Calculated properties

Q: What does r2SCAN+rVV10 give for triclinic KTlPb<sub>2</sub>S<sub>3</sub> (P-1)?
A: The volume is 30.1 Å³ per atom.

Task: estimate the PBE result for Lu2ScO4Br (Cmcm).
Answer: volume 15.7 Å³ per atom

Task: estimate the r2SCAN result for hexagonal LiScTl (P6<sub>3</sub>/mmc).
Answer: volume 20.6 Å³ per atom

Task: estimate the r2SCAN result for cubic Mg<sub>4</sub>Se<sub>3</sub> (P-43m).
Answer: volume 26.7 Å³ per atom

Q: What does optB86b-vdW give for monoclinic Lu<sub>4</sub>BiO<sub>4</sub>I (P2/m)?
A: The volume is 18.3 Å³ per atom.

Q: What does PBEsol give for monoclinic lithium orthothiostannate (C2/c)?
A: The volume is 18.7 Å³ per atom.

Q: What does r2SCAN+rVV10 give for MnZnSb (P21/m)?
A: The volume is 18.5 Å³ per atom.

Q: What does r2SCANh give for monoclinic KAs<sub>2</sub>Te (P2<sub>1</sub>/m)?
A: The volume is 32.8 Å³ per atom.